* KOH·4H2O [P2_1/c, No. 14], (11-1)-oriented surface, top layer O, then KH3: r2SCAN+rVV10 filled surface-state level above Ev 0.12 eV, mean in-plane tensile surface stress 0.0 N/m
* SrSc2S4 [Pnma], F on S's site, site 4c at 0.09 0.25 0.57, in the growth that favours it most: r2SCAN with HSE06 band edges E_f(q = +1, EF = E_VBM) -1.07 eV, E_f(q = 0, EF = E_VBM) 1.23 eV
* Cu2V2O7 [P-1], (010) surface, ending in O over O and Cu2O: DFT (r2SCAN) E_surf 0.56 J/m2
* MgHg2S3 [Imm2], S vacancy, site 4d at 0 0.16 0.25: hybrid DFT (HSE06) charge-state transition level (2+/0) referenced to the VBM 1.22 eV, charge-state transition level (2+/0) under the CBM 0.32 eV
* o-HfO2 [Pca2_1, No. 29], tantalum-aluminum pair (Ta_Hf–Al_Hf): hybrid DFT (HSE06) (remark: some electrons of Al_Hf–Ta_Hf(-3) may be the host's own; some electrons of Al_Hf–Ta_Hf(-4) may be the host's own; Al_Hf–Ta_Hf(-4) may not be converged) charge-state transition level (3-/4-) referenced to the VBM 5.37 eV, charge-state transition level (3-/4-) under the CBM 0.72 eV
* Ca5Ga3 [I4/mcm, No. 140], (101)-oriented surface, top layer Ga, then Ca and Ca: DFT (r2SCAN) work function Φ 3.19 eV
* half-Heusler TaRuSb, antimony-site arsenic (As_Sb), in the growth that favours it most: r2SCAN with HSE06 band edges E_f(q = 0, EF = E_VBM) 0.23 eV
* PtS [P4_2/m, No. 84], neutral missing platinum atom (v_Pt), site 2e at 0 0 0.25, Pt-rich: DFT (r2SCAN) formation energy before relaxation 2.40 eV, change in net magnetic moment 0.0 μB
* Mn3Co [Immm, No. 71], (011)-oriented surface, top layer a half-occupied layer of Mn, then Mn and Co: DFT (r2SCAN) E_surf 1.97 J/m2
* 4H-SiC [P6_3mc, No. 186], oxygen-fluorine pair (O_i–F_C): DFT (r2SCAN) association energy ((F_C-O_i)^{+} from F_C^{+} + O_i^{0}, > 0 is attractive) 5.30 eV, association energy ((F_C-O_i)^{0} from F_C^{0} + O_i^{0}, > 0 is attractive) 5.34 eV
* NiTe2 [Pa-3, No. 205]: DFT (r2SCAN) E_f -0.16 eV/atom [expt.: NiTe2 (P-3m1): formation enthalpy = -21 kcal/mol, or -0.304 eV/atom (298 K)]
* Ag3CrF7 [Cm, No. 8], (100)-oriented surface, top layer 2 F, then F: DFT (r2SCAN) mean specific surface energy 0.20 J/m2, mean tensile surface stress averaged over in-plane directions 0.8 N/m
* CdI2-type SnSe2, tin-site gallium (Ga_Sn): r2SCAN+rVV10 with HSE06 band edges E_ZPL (electron capture, initial charge 0) 0.78 eV, E_rel (e⁻ capture at q = 0) 0.35 eV, average phonon energy for electron capture in charge state 0 17 meV, lower limit of the Huang-Rhys parameter for electron capture at q = 0 20.5, configuration-coordinate crossing-point barrier for electron capture by the 0 charge state 0.13 eV, luminescence band maximum for radiative capture of an electron by the defect with charge 0 0.43 eV
* ZnCoPdO4 [Imma, No. 74], (101)-oriented surface, top layer Zn, then 3 O, from the bulk band edges: hybrid DFT (HSE06) IP 6.77 eV
* CaF2-type CoSi2, (100)-oriented surface, top layer a half-occupied layer of Co, then 2 Si: DFT (r2SCAN) mean in-plane tensile surface stress 0.8 N/m
* RuAsP [Pmn21], O on P's site, in the growth that favours it most: r2SCAN with HSE06 band edges defect formation energy at mid-gap 2.48 eV